Cu2 Se2 Sr1 (11-20) in #164, 8.2 Å film / GGA-PBEsol / electron affinity (EA): 2.82 eV
Al4 Cu3 in #166, Sn replacing Al (SnAl) (next to 6 Al and 6 Cu), 2.78% Sn / HSE06 hybrid DFT / density of states within about 0.4 eV of the Fermi energy: 0.267 states/eV per atom
B2 Cd5 O14 P2 Zn1 in #1 / GGA-PBEsol / ΔE_mix vs. Cm Zn3BPO7 and Cm Cd3BPO7: 10.27 meV/atom
F4 La2 S2 Sr1 (100) in #139, 8.0 Å film / r2SCAN meta-GGA / ionization potential (IP): 5.11 eV